compound  symmetry  theory  result
C16H32N6NiO14  #2  r2SCAN+rVV10  mean Bader basin volume (N) 11.2 Å³; mean Bader basin volume (H) 3.3 Å³; mean Bader basin volume (Ni) 8.9 Å³; mean Bader basin volume (C) 9.5 Å³; mean Bader basin volume (O) 17.4 Å³
CsF6KSn  #149  r2SCAN  mean Bader basin volume (Cs) 38.3 Å³; mean Bader basin volume (K) 20.0 Å³; mean Bader basin volume (Sn) 9.3 Å³; mean Bader basin volume (F) 18.0 Å³
germania  #15  r2SCAN  mean Bader basin volume (Ge) 7.7 Å³; mean Bader basin volume (O) 18.2 Å³
Ca2GeRu2Si  #99  r2SCAN  mean Bader basin volume (Ca) 15.2 Å³; mean Bader basin volume (Ru) 20.3 Å³; mean Bader basin volume (Ge) 26.8 Å³; mean Bader basin volume (Si) 24.1 Å³
Cu2MgP2  #164  r2SCAN  mean Bader basin volume (Mg) 6.1 Å³; mean Bader basin volume (Cu) 12.3 Å³; mean Bader basin volume (P) 23.7 Å³
EuO8Os2Tl  #15  r2SCAN  mean Bader basin volume (Tl) 25.0 Å³; mean Bader basin volume (Eu) 15.3 Å³; mean Bader basin volume (Os) 10.3 Å³; mean Bader basin volume (O) 12.5 Å³
CdH6K2Os  #164  r2SCAN  mean Bader basin volume (K) 22.7 Å³; mean Bader basin volume (Os) 18.8 Å³; mean Bader basin volume (Cd) 25.1 Å³; mean Bader basin volume (H) 10.7 Å³
zirconium diphosphide  #140  r2SCAN  mean Bader basin volume (Zr) 13.1 Å³; mean Bader basin volume (P) 19.7 Å³
GdIrRuSi2  #119  r2SCAN  mean Bader basin volume (Gd) 16.4 Å³; mean Bader basin volume (Ru) 18.7 Å³; mean Bader basin volume (Ir) 22.3 Å³; mean Bader basin volume (Si) 12.9 Å³
Sr2TlSi2  Cmmm  r2SCAN  mean Bader basin volume (Sr) 20.7 Å³; mean Bader basin volume (Tl) 42.7 Å³; mean Bader basin volume (Si) 28.0 Å³
GaSi3Sr2Zn4  #115  r2SCAN  mean Bader basin volume (Sr) 18.2 Å³; mean Bader basin volume (Zn) 16.6 Å³; mean Bader basin volume (Ga) 19.9 Å³; mean Bader basin volume (Si) 23.1 Å³
AgSn2SrZn  #119  r2SCAN  mean Bader basin volume (Sr) 20.9 Å³; mean Bader basin volume (Ag) 24.0 Å³; mean Bader basin volume (Zn) 19.3 Å³; mean Bader basin volume (Sn) 30.7 Å³
AsFe8  #139  r2SCAN  mean Bader basin volume (Fe) 11.7 Å³; mean Bader basin volume (As) 16.0 Å³
AlCuHf  #74  r2SCAN  mean Bader basin volume (Hf) 16.3 Å³; mean Bader basin volume (Cu) 17.8 Å³; mean Bader basin volume (Al) 13.2 Å³
Co3Ga5Sc2  #72  r2SCAN  mean Bader basin volume (Sc) 11.4 Å³; mean Bader basin volume (Co) 15.0 Å³; mean Bader basin volume (Ga) 16.4 Å³
Ag5Au6Zn  #65  r2SCAN  mean Bader basin volume (Ag) 15.8 Å³; mean Bader basin volume (Au) 19.1 Å³; mean Bader basin volume (Zn) 12.1 Å³